Computed values

When PtLaCaSi₃ (No. 69) is calculated with r²SCAN, the electrons per atom (filled shells, La 5d) is 2.2, the band centre from the Fermi level (filled shells, La 5d) is -2.59 eV, the electrons per atom (filled shells, La 4f) is 0.2, the band centre from the Fermi level (filled shells, La 4f) is -1.86 eV, the electrons per atom (filled shells, Pt 5d) is 9.1 and the band centre from the Fermi level (filled shells, Pt 5d) is -3.69 eV.
When GaY₆Si₂ (No. 71) is calculated with r²SCAN, the electrons per atom (filled shells, Si 3p) is 3.1 and the band centre from the Fermi level (filled shells, Si 3p) is -2.61 eV.
We ran r²SCAN on RuPbF₆ (No. 2) and found that its electrons per atom (filled shells, F 2p) is 5.5 and its band centre from the valence band top (filled shells, F 2p) is -4.96 eV.
We ran r²SCAN on Cr₂Ti₄Ge₅ (No. 72) and found that its electrons per atom (filled shells, Ge 4p) is 3.0 and its band centre from the Fermi level (filled shells, Ge 4p) is -3.55 eV.
We ran r²SCAN on AgVO₅Se (No. 57) and found that its electrons per atom (filled shells, Ag 4d) is 9.9, its band centre from the valence band top (filled shells, Ag 4d) is -1.37 eV, its electrons per atom (filled shells, V 3d) is 2.9, its band centre from the valence band top (filled shells, V 3d) is -4.31 eV, its electrons per atom (filled shells, Se 4p) is 2.1 and its band centre from the valence band top (filled shells, Se 4p) is -5.35 eV.
We ran r²SCAN+rVV10 on UGdTe₆ (No. 38) and found that its electrons per atom (filled shells, Te 5s) is 1.8, its band centre from the Fermi level (filled shells, Te 5s) is -11.26 eV, its electrons per atom (filled shells, Te 5p) is 4.2 and its band centre from the Fermi level (filled shells, Te 5p) is -2.92 eV.
We ran r²SCAN on Pt₂LaGe₂ (No. 11) and found that its electrons per atom (filled shells, Ge 4s) is 1.4, its band centre from the Fermi level (filled shells, Ge 4s) is -9.18 eV, its electrons per atom (filled shells, Ge 4p) is 2.8 and its band centre from the Fermi level (filled shells, Ge 4p) is -3.77 eV.
We ran r²SCAN+rVV10 on InCaRbCl₄ (No. 107) and found that its electrons per atom (filled shells, Rb 4p) is 6.0, its band centre from the valence band top (filled shells, Rb 4p) is -9.30 eV, its electrons per atom (filled shells, In 5s) is 1.9, its band centre from the valence band top (filled shells, In 5s) is -1.76 eV, its electrons per atom (filled shells, In 5p) is 0.7 and its electrons per atom (filled shells, Cl 3p) is 5.7.
We ran r²SCAN+rVV10 on C17H13F4NOS (P-1) and found that its electrons per atom (filled shells, C 2p) is 2.6, its band centre from the valence band top (filled shells, C 2p) is -5.43 eV, its electrons per atom (filled shells, H 1s) is 0.7, its band centre from the valence band top (filled shells, H 1s) is -5.91 eV, its electrons per atom (filled shells, O 2p) is 4.7 and its band centre from the valence band top (filled shells, O 2p) is -3.40 eV.
We ran r²SCAN on Ag₂SrSiSe₂S₂ (No. 5) and found that its electrons per atom (filled shells, Ag 4d) is 9.8, its band centre from the valence band top (filled shells, Ag 4d) is -4.42 eV, its electrons per atom (filled shells, Si 3p) is 2.2, its electrons per atom (filled shells, Se 4p) is 4.8, its band centre from the valence band top (filled shells, Se 4p) is -3.69 eV and its electrons per atom (filled shells, S 3p) is 4.9.
We ran r²SCAN+rVV10 on Ba8RhAs3Br4 (R-3m) and found that its electrons per atom (filled shells, As 4p) is 5.0, its band centre from the valence band top (filled shells, As 4p) is -0.37 eV, its electrons per atom (filled shells, Br 4p) is 5.8 and its band centre from the valence band top (filled shells, Br 4p) is -4.14 eV.
When AlIn₂Pt₂PdHf₃ (No. 38) is calculated with r²SCAN, the electrons per atom (filled shells, Hf 5d) is 2.9, the band centre from the Fermi level (filled shells, Hf 5d) is -3.00 eV, the electrons per atom (filled shells, Pd 4d) is 9.2, the band centre from the Fermi level (filled shells, Pd 4d) is -4.34 eV, the electrons per atom (filled shells, Pt 5d) is 8.8 and the band centre from the Fermi level (filled shells, Pt 5d) is -4.39 eV.
We ran r²SCAN on Pd2Pt3Ge2 (C2/m) and found that its electrons per atom (filled shells, Pd 4d) is 9.3, its band centre from the Fermi level (filled shells, Pd 4d) is -2.95 eV, its electrons per atom (filled shells, Pt 5d) is 9.0, its band centre from the Fermi level (filled shells, Pt 5d) is -3.50 eV, its electrons per atom (filled shells, Ge 4s) is 1.4 and its band centre from the Fermi level (filled shells, Ge 4s) is -9.96 eV.
When TlBiHgF6 (P-31c) is calculated with r²SCAN, the electrons per atom (filled shells, Tl 6s) is 1.9, the band centre from the valence band top (filled shells, Tl 6s) is -2.00 eV, the electrons per atom (filled shells, Tl 6p) is 0.3, the band centre from the valence band top (filled shells, Tl 6p) is -3.04 eV, the electrons per atom (filled shells, Bi 6s) is 1.9 and the band centre from the valence band top (filled shells, Bi 6s) is -7.66 eV.
We ran r²SCAN on InCu₂Pt₅ (No. 55) and found that its electrons per atom (filled shells, In 5p) is 2.3 and its band centre from the Fermi level (filled shells, In 5p) is -4.50 eV.
When BaAs (No. 12) is calculated with r²SCAN+rVV10, the electrons per atom (filled shells, Ba 5p) is 6.0, the band centre from the valence band top (filled shells, Ba 5p) is -14.03 eV, the electrons per atom (filled shells, As 4s) is 1.8, the band centre from the valence band top (filled shells, As 4s) is -10.34 eV, the electrons per atom (filled shells, As 4p) is 4.5 and the band centre from the valence band top (filled shells, As 4p) is -2.40 eV.
We ran r²SCAN on Mn2InCr3Se8 (R-3m) and found that its electrons per atom (filled shells, Mn 3d) is 5.3, its band centre from the valence band top (filled shells, Mn 3d) is -3.34 eV, its electrons per atom (filled shells, In 5s) is 1.0, its band centre from the valence band top (filled shells, In 5s) is -6.42 eV, its electrons per atom (filled shells, In 5p) is 1.6 and its electrons per atom (filled shells, Cr 3d) is 4.7.
We ran r²SCAN+U on TiMnMg₁₄O₁₆ (No. 47) and found that its electrons per atom (filled shells, Mn 3d) is 5.2, its band centre from the valence band top (filled shells, Mn 3d) is -4.55 eV, its electrons per atom (filled shells, Ti 3d) is 2.7, its band centre from the valence band top (filled shells, Ti 3d) is -1.88 eV, its electrons per atom (filled shells, O 2p) is 5.5 and its band centre from the valence band top (filled shells, O 2p) is -5.99 eV.
When ZrRb₂Si₃O₉ (No. 176) is calculated with r²SCAN, the electrons per atom (filled shells, O 2p) is 5.1 and the band centre from the valence band top (filled shells, O 2p) is -2.31 eV.
We ran r²SCAN on ZnMoZr (No. 166) and found that its electrons per atom (filled shells, Zr 4d) is 3.2, its band centre from the Fermi level (filled shells, Zr 4d) is -1.68 eV, its electrons per atom (filled shells, Mo 4d) is 5.4, its band centre from the Fermi level (filled shells, Mo 4d) is -2.23 eV, its electrons per atom (filled shells, Zn 3d) is 9.9 and its band centre from the Fermi level (filled shells, Zn 3d) is -7.29 eV.
We ran r²SCAN+rVV10 on C₄H₁₂CuN₈ (No. 2) and found that its electrons per atom (filled shells, Cu 3d) is 9.3, its band centre from the valence band top (filled shells, Cu 3d) is -2.30 eV, its electrons per atom (filled shells, C 2p) is 2.9, its band centre from the valence band top (filled shells, C 2p) is -5.86 eV, its electrons per atom (filled shells, N 2p) is 3.4 and its band centre from the valence band top (filled shells, N 2p) is -5.27 eV.
We ran r²SCAN+U on Rb₃NpP₂O₈ (No. 164) and found that its electrons per atom (filled shells, Rb 4p) is 6.0, its band centre from the valence band top (filled shells, Rb 4p) is -11.64 eV, its electrons per atom (filled shells, Np 6d) is 1.2, its band centre from the valence band top (filled shells, Np 6d) is -6.18 eV, its electrons per atom (filled shells, Np 5f) is 4.2 and its band centre from the valence band top (filled shells, Np 5f) is -0.23 eV.
When ZnFeSc₄ (No. 15) is calculated with r²SCAN, the electrons per atom (filled shells, Sc 3d) is 1.9, the band centre from the Fermi level (filled shells, Sc 3d) is -1.28 eV, the electrons per atom (filled shells, Fe 3d) is 6.9, the band centre from the Fermi level (filled shells, Fe 3d) is -2.09 eV, the electrons per atom (filled shells, Zn 3d) is 9.9 and the band centre from the Fermi level (filled shells, Zn 3d) is -7.14 eV.
When C₁₃H₁₄FIN₂ (No. 2) is calculated with r²SCAN+rVV10, the electrons per atom (filled shells, C 2p) is 2.8, the band centre from the valence band top (filled shells, C 2p) is -5.28 eV, the electrons per atom (filled shells, H 1s) is 0.7, the band centre from the valence band top (filled shells, H 1s) is -5.93 eV, the electrons per atom (filled shells, N 2p) is 3.3 and the band centre from the valence band top (filled shells, N 2p) is -4.13 eV.